transition-state theory on rev-vdW-DF2//r²SCAN+rVV10 predicts that the reaction O-H* + HfCl4 → O-HfCl3* + HCl at a full inhibitor layer of trimethoxy(propyl)silane (bound by Si(nPr)(OMe)3 + H* → SiC5H13O2* + CH4O; 1.6 per nm²), less one molecule per cell, on amorphous Ta$_2$O$_5$ with 4.7 OH/nm² (surface cell area 1.27 nm², p = 10 Pa) (remark: not checked against measurements; one patch of a glass that a learned potential made; the slab has a lower form; with estimated vibrations) has an activation energy for reaction out of the adsorbed state from the Arrhenius equation at 250 °C of 0.55 eV, a log10 k$_{fwd}$ (k$_{fwd}$ in s⁻¹, adsorbed reactant) at 250 °C of 7.8 and a log10 of the reaction probability per surface collision at 250 °C of 0.0.
r²SCAN+rVV10 gives benzaldehyde adsorbed on dried amorphous SiO2, with strained, exposed Si and 1.4 free OH per nm² (coverage 0.69 per nm², intact) (remark: one small patch, and a learned potential made the glass; the surface is metastable, as it has a lower form; at best metastable, as a reacted form is lower in r2SCAN+rVV10) a shortest bond from adsorbate O to surface Si of 1.83 Å, a largest C-O bond length change upon adsorption of 0.050 Å, a largest change in C-C bond length on adsorption of -0.047 Å and a largest C-H bond length change upon adsorption of -0.020 Å.